Computed values

| compound | symmetry | system | theory | remark | result |
|---|---|---|---|---|---|
| Cr-Au compound CrAu2 | Pnma | at 3 GPa | PBEsol | - | maximum distance from Au to its first-shell neighbors 2.867 Å; dilatation ΔV/V -1.888 % |
| Sr2Ni6Sn | C2/m | +1% uniaxial strain along [100] | HSE03 | - | calculated bandgap 0.00 eV |
| C2H6O6 | P21/c | - | vdW-DF-cx | doubtful: it relaxed to a cell whose proportions differ from the given one's by over 8% | calculated bandgap 3.56 eV |
| magnesium tin oxide (MgSnO2) | I4mm | - | DD-RSH-CAM | - | calculated smallest valence-to-conduction band gap at the same k-point 3.902 eV |